## interstitial oxygen near the interface between amorphous Al2O3 and the underlying amorphous InGaZnO4, 0.5 Å into the amorphous InGaZnO4 from interface 2, bonded to 1 O + 1 Zn at charge +2, bonded to 1 Al + 2 In + 1 Zn at charge -2, Fermi level at the VBM of amorphous InGaZnO4, against O2 molecules
hybrid DFT (HSE06) results
remark: one site in one model; not converged with the cell's size; its depth differs with its charge; not checked against measurements
formation energy of the defect with charge q = -1: 2.94 eV

## an extra Bi atom in amorphous Ti42Si8N50, relaxed from the largest voids, mean over sites
DFT (r2SCAN) results
remark: this method missed its lab check; a learned potential made the glass; other atoms move most in some hops; single hops understate the barrier to diffusion
energy barrier of the most facile single hop: 3.35 eV
solution energy at the saddle point of the lowest-barrier hop, relative to bulk Bi: 4.37 eV

## dissociation of adsorbed Ni(CH2CHCH2)2 into adsorbed Ni(CH2CHCH2)(CH2CCH2) and adsorbed H on Ni-terminated δ-Ni2Si(100), axes ordered b < a < c, at a CH2CHCH2 precoverage of 2.9 nm⁻², 1.05 nm² cell
harmonic transition-state theory on rev-vdW-DF2 results
remark: this method missed its lab check on clean surfaces' barriers; the layer rearranges into a higher form than its reference, and a lower one may exist; may be too fast, as any rise to the separated fragments isn't counted
log10 kf(200 °C) in s⁻¹: 1.0
log10 kf(300 °C) in s⁻¹: 3.0
log10 kf(400 °C) in s⁻¹: 4.4
log10 of the unblocked reaction probability per gas-surface encounter at 300 °C (no blocking by the layer): -7.9

## first intermediate in the cleavage of the Si–O bond of the SiO2 cluster model SiF3-OSi(OH)3 by H3PO4 in aqueous solution, 6 further explicit waters, etchant at 1 mol/L, associative path; at this point: adduct
ωB97M-V/SMD//B3LYP-D4 results
Wiberg index of the scissile Si–O bond to the leaving group: 0.70
central Si atomic charge (IAO): 2.02 e
IAO-derived partial atomic charge on the O being displaced: -1.03 e

## pyridine adsorbed on fluorinated bixbyite In2O3(111), with 10.1 F per nm², coverage 0.56 per nm², intact
r²SCAN+rVV10 results
remark: one of several forms of this termination
length of the shortest adsorbate-to-surface N-In bond: 2.27 Å

## ordered ZnSe0.25S0.75 (space group P-43m), K interstitial, an ordered alloy
DFT (r2SCAN) results
Bader charge on K for defect charge state q = +1: 0.66 e

## reactant complex (RC) of the protolysis Al(CH3)(OH)Cl(g) + H2O(g) → Al(OH)2Cl(g) + CH4(g), singlet
PW6B95-D3(BJ)//ωB97X-D3(BJ) results
remark: not checked against measurements
enthalpy relative to the separated reactants at 298 K: -85.6 kJ/mol

## monoclinic HfO2 (space group P21/c), Ta on Hf's site next to interstitial N, charge +1, spin 1/2, about C1 symmetry, nucleus: O with 1 Ta at 2.00 Å and 2 Hf at 2.09 to 2.14 Å, 2.93 Å from the atom with the most spin
hybrid DFT (HSE06) results
remark: this charge is never the stable one; the sign means little, as η is near 1
¹⁷O CQ: -2.25 MHz
η: 0.97